an O vacancy near the interface of amorphous La2O3 on amorphous SiO2, 2.9 Å into the amorphous La2O3 from interface 2, at a site bonded to 4 La by DFT-HSE06 (remark: one site in one model) -> M_tot (spin) for charge state 0 0.00 Bohr magnetons, shortest La–La internuclear distance across the vacancy with defect charge q = 0 3.88 Å
reaction Rh(cod)(Cp)* → Rh(Cp)* + cod* on Rh(111) precovered with 7.6 CO per nm², 1.57 nm² cell, cod: 1,5-cyclooctadiene by RPBE//rev-vdW-DF2 (remark: the barrier may be too high, as the path starts above the reactants' lowest state; any barrier to entering the layer is left out; DFT didn't follow the whole path) -> transition-state level on the energy profile, with the gas-phase reactant as zero 3.29 eV